{"compound": "VTaCSe2", "system": "Br substituting for Se (next to 3 Ta) in a sheet, 5.56% Br", "method": "DFT-r2SCAN", "density of states within about 0.4 eV of the Fermi energy [states/eV per atom]": 0.310}
{"compound": "PdNiGe2", "space_group": "Pmn21", "method": "DFT-HSE06", "density of states within about 0.4 eV of the Fermi energy [states/eV per atom]": 0.232}
{"compound": "Sc3NbO", "space_group": "Pm-3m", "method": "DFT-PBEsol", "density of states within about 0.4 eV of the Fermi energy [states/eV per atom]": 1.040}
{"compound": "MoTa4SSe9", "space_group": "Cm", "method": "OFR2", "density of states within about 0.4 eV of the Fermi energy [states/eV per atom]": 0.543}
{"compound": "CdCu2Ca5", "space_group": "Fmmm", "system": "Sr_Ca defect (9-fold site), 1 in 20", "method": "DFT-r2SCAN", "density of states within about 0.4 eV of the Fermi energy [states/eV per atom]": 0.660}
{"compound": "In7Ag4Au", "space_group": "Amm2", "method": "DFT-HSE06", "density of states within about 0.4 eV of the Fermi energy [states/eV per atom]": 0.325}
{"compound": "Ca3Cu2Ga9", "space_group": "C2/m", "system": "neutral Ga vacancy (8-fold site), 28-atom cell", "method": "SOGGA", "density of states within about 0.4 eV of the Fermi energy [states/eV per atom]": 0.331}
{"compound": "Cs2TaCl4I2", "space_group": "I4/mmm", "method": "DFT-HSE06", "remark": "doubtful: a missing or small moment may come from starting with too little spin, or none", "density of states within about 0.4 eV of the Fermi energy [states/eV per atom]": 0.595}
{"compound": "A15 SnV3", "space_group": "Pm-3n", "system": "Mo_V defect, 1 in 24", "method": "DFT-PBEsol", "density of states within about 0.4 eV of the Fermi energy [states/eV per atom]": 1.317}
{"compound": "Ni2Hf3Si3Ge", "space_group": "Cm", "method": "DFT-HSE06", "density of states within about 0.4 eV of the Fermi energy [states/eV per atom]": 0.263, "mixing energy relative to Hf3Ni2Si4 and Hf3Ni2Ge4 in the C2/m structure [meV per atom]": -4.462}
{"compound": "V4C2Si", "space_group": "Cmcm", "method": "DFT-HSE06", "density of states within about 0.4 eV of the Fermi energy [states/eV per atom]": 0.405}
{"compound": "ZrCo2Si2", "space_group": "I4/mmm", "system": "Zn_Co defect, 1 in 10", "method": "DFT-r2SCAN", "density of states within about 0.4 eV of the Fermi energy [states/eV per atom]": 0.532}
{"compound": "CoHf6P2", "space_group": "P31m", "system": "Ta_Hf defect (14-fold site), 1 in 18", "method": "DFT-HSE06", "density of states within about 0.4 eV of the Fermi energy [states/eV per atom]": 0.438}
{"compound": "SrMg2AuGa", "space_group": "I4mm", "system": "Ag substituting for Mg, 1 in 10", "method": "DFT-PBEsol", "density of states within about 0.4 eV of the Fermi energy [states/eV per atom]": 0.553}
{"compound": "In2AuNi3", "space_group": "P-6m2", "system": "Au_In^{0} defect (9-fold site), 36-atom cell", "method": "DFT-PBEsol", "density of states within about 0.4 eV of the Fermi energy [states/eV per atom]": 0.879}
{"compound": "Zr2ZnGa3", "space_group": "R-3m", "system": "neutral O interstitial, 24-atom cell", "method": "r²SCAN+rVV10", "density of states within about 0.4 eV of the Fermi energy [states/eV per atom]": 0.391}
{"compound": "Ta2W3TiC6", "space_group": "P4mm", "system": "N substituting for C (next to 4 Ta and 2 W), 1 in 24", "method": "DFT-r2SCAN", "density of states within about 0.4 eV of the Fermi energy [states/eV per atom]": 0.375}
{"compound": "Rh3YP", "space_group": "I4mm", "system": "Pt_Rh defect (12-fold site), 1 in 15", "method": "DFT-HSE06", "density of states within about 0.4 eV of the Fermi energy [states/eV per atom]": 0.345}
{"compound": "Nb2TaTi3GeSi2", "space_group": "Amm2", "method": "LDA+SOC", "density of states within about 0.4 eV of the Fermi energy [states/eV per atom]": 0.784}
{"compound": "Sn6InCu3Au2", "space_group": "Cm", "system": "Vac_Sn^{0} defect (next to 2 Au, 3 Cu, 1 In and 3 Sn), 36-atom cell", "method": "DFT-HSE06", "density of states within about 0.4 eV of the Fermi energy [states/eV per atom]": 0.323}
{"compound": "AgPd12Y3", "space_group": "P4/mmm", "system": "Vac_Y^{0} defect (site 2 of 2), 32-atom cell", "method": "DFT-r2SCAN", "density of states within about 0.4 eV of the Fermi energy [states/eV per atom]": 0.727}
{"compound": "Au5Pd2Mg", "space_group": "Pbam", "system": "Au_Pd^{0} defect, 32-atom cell", "method": "DFT-HSE06", "density of states within about 0.4 eV of the Fermi energy [states/eV per atom]": 0.215}
{"compound": "Zn4CuIr3", "space_group": "I4/mmm", "method": "WC", "density of states within about 0.4 eV of the Fermi energy [states/eV per atom]": 0.431}
{"compound": "Ga2Fe2S5", "system": "sheet", "method": "DFT (LDA)", "remark": "doubtful: the cells may be in different spin or electronic states, so their differences needn't come from the stated change", "density of states within about 0.4 eV of the Fermi energy [states/eV per atom]": 0.479}